{"compound": "potassium hexachloroniobate(IV)", "space_group": "P4/mnc, no. 128", "system": "I_Cl center (1-fold site), sublattice concentration 1/24", "method": "AM05", "remark": "doubtful: it includes the strain energy of another functional's geometry", "substitution energy [eV]": 1.02}
{"compound": "hexagonal WAl5", "space_group": "P6_322", "system": "Bi dopant on an Al site (site 3 of 3), 1 in 30", "method": "r2SCAN", "substitution energy [eV]": 3.21}
{"compound": "L10 IrNb", "system": "Sb_Ir center, sublattice concentration 1/16", "method": "r2SCAN", "remark": "doubtful", "substitution energy [eV]": 0.60}
{"compound": "PtCs3H5", "space_group": "P4/mbm, no. 127", "system": "Li_Pt center, sublattice concentration 1/4", "method": "HSE06", "remark": "doubtful: it includes the strain energy of another functional's geometry", "substitution energy [eV]": 3.91}
{"compound": "Al3CuY3Si2", "space_group": "P31m, no. 157", "system": "Ga_Al center, sublattice concentration 1/9", "method": "HSE06", "remark": "doubtful: it includes the strain energy of another functional's geometry", "substitution energy [eV]": 0.03}
{"compound": "Al3Rh", "space_group": "P63/mmc, no. 194", "system": "Ni_Al center (3-fold site), sublattice concentration 1/24", "method": "AM05", "remark": "doubtful: it includes the strain energy of another functional's geometry", "substitution energy [eV]": 0.09}
{"compound": "AlGa3In4Sb8", "space_group": "Cm, no. 8", "system": "Si_Ga center (site 2 of 3), sublattice concentration 1/6", "method": "LDA", "remark": "doubtful: it includes the strain energy of another functional's geometry", "substitution energy [eV]": 1.18}
{"compound": "SnNb2Ti", "space_group": "P42/mmc, no. 131", "system": "Ta_Nb center, sublattice concentration 1/16", "method": "PET-OMAD-S (machine-learned potential)", "substitution energy [eV]": 0.19}
{"compound": "Al4Pt2Cr", "space_group": "C2/m, no. 12", "system": "Ga_Al center (11-fold site), sublattice concentration 1/24", "method": "MS-B86bl", "remark": "doubtful: it includes the strain energy of another functional's geometry", "substitution energy [eV]": 0.49}
{"compound": "Co3N", "space_group": "P6322", "system": "C substituting for N, 1 in 6", "method": "r2SCAN", "remark": "doubtful", "substitution energy [eV]": 0.19}
{"compound": "molybdenum mononitride", "space_group": "P31c, no. 159", "system": "Hf_Mo center (site 1 of 2), sublattice concentration 1/24", "method": "r²SCAN+SOC", "remark": "doubtful: it includes the strain energy of another functional's geometry", "substitution energy [eV]": -2.06}
{"compound": "TiSrP2O8", "space_group": "C2/c, no. 15", "system": "Si_P center, sublattice concentration 1/8", "method": "r2SCAN", "remark": "doubtful: the cell isn't fully relaxed", "substitution energy [eV]": 1.49}
{"compound": "Ca2MgCu3As4", "space_group": "C222", "system": "Ag substituting for Cu (4-fold site), 1 in 9", "method": "PET-OMat-S (machine-learned potential)", "substitution energy [eV]": -0.07}
{"compound": "PuNa3O4", "space_group": "Fmmm, no. 69", "system": "Ce_Pu center, sublattice concentration 1/4", "method": "r2SCAN", "remark": "doubtful: it includes the strain energy of another functional's geometry", "substitution energy [eV]": -0.26}
{"compound": "molybdenum diarsenide", "space_group": "C2/m, no. 12", "system": "Ca_Mo center, sublattice concentration 1/12", "method": "HSE06", "substitution energy [eV]": 1.09}
{"compound": "Ru5VTa2", "space_group": "Pbam, no. 55", "system": "Ti_V center, sublattice concentration 1/4", "method": "PET-MAD-S 1.6 (machine-learned potential)", "substitution energy [eV]": -0.74}